First-principles data

Fr2PtH2 (space group I4/mmm, no. 139) by PET-MAD-S 1.6+D3(BJ) (machine-learned potential) -> formation energy per atom -0.3 eV/atom
BaCdBiH (space group P4/nmm, no. 129) by GGA-PBEsol -> formation energy per atom -0.5 eV/atom
ordered Hf0.5Zr0.5TiIr (space group Pmma, no. 51), 2 + 2 superlattice by GAM -> formation energy per atom -0.6 eV/atom
AuIn2 (space group P63/mmc) by PET-OMAD-S (machine-learned potential) -> formation energy per atom -0.1 eV/atom; vs experimental value: AuIn2 (Fm-3m): formation enthalpy = -18 kcal/mol (298.15 K)